DFT results

When the scandium-nitrogen pair (ScHf–NO) in hafnium oxide [Pca2_1] (charge +3, spin 1/2, on the O site with 3 Hf at a mean 2.10 Å, about C1 symmetry, nucleus: Hf with 7 O at 2.08 to 2.30 Å, 3.05 Å from the atom with the most spin) is calculated with PBEsol on HSE06 geometries (remark: the electron may be partly the host's own; the isotropic part lacks core polarization), the isotropic component of the ¹⁷⁷Hf hyperfine tensor is 30.1 MHz and the axial part (A∥ − A_iso)/2 of the ¹⁷⁷Hf hyperfine tensor is 3.85 MHz.